ordered Sn0.5Si1.5GeC (Pm); SevenNet-0 (machine-learned potential) (remark: without LO-TO splitting); highest optical phonon frequency at Γ 696 cm^-1
GeTi3O8 (P312), [0001] axis strained uniaxially by -1.5%; GFN1-xTB (tight binding) (remark: without LO-TO splitting); highest optical phonon frequency at Γ 905 cm^-1